## C3Fe3HfRu6Ti2 in C2/m, no. 12
PET-OMat-S (machine-learned potential) results
atomic volume: 12 Å³ per atom